DFT (r2SCAN) run on Ti3Ta2MoB4 (titanium tantalum molybdenum boride) (No. 38), (113) surface finished: surface energy = 3.1 J/m2
DFT (r2SCAN) run on Mg16ZrSn8Ge7P32 (No. 82), (103) surface (remark: may be polar) finished: surface energy = 0.9 J/m2
r²SCAN+rVV10 run on Mg3TeSe2 (P-3m1), (01-13) surface finished: surface energy = 0.5 J/m2
DFT (r2SCAN) run on Ba24MnSi7O40 (No. 119), (101) surface finished: surface energy = 1.0 J/m2